DFT results

compound & space group & case & theory & work function [eV] \\
\hline
Hf3Ge2 & P4/mbm & (101) face, 9.7 Å thick film & HSE06 & 3.7 \\
Zr6Ti12O & R-3m & (11-20) surface, 9.0 Å film & r2SCAN & 3.2 \\